Simulation summary

compound & system & method & remark & solution energy (taking up monoclinic HfO2 and giving off monoclinic ZrO2) [eV per Hf] \\
\hline
free-standing ZrO2 slab (parent phase: polar orthorhombic Pca21, orientation: (001), cation layers: 6) & P along c, 1×2 supercell, 2 × (OH⁻ on the P+ face, H⁺ on the P− face), 1 Hf_Zr per 53 Å² cell, dopants in the central layers & one-shot HSE06 on r²SCAN+rVV10 orbitals and geometries & not checked against measurements & 0.008 \\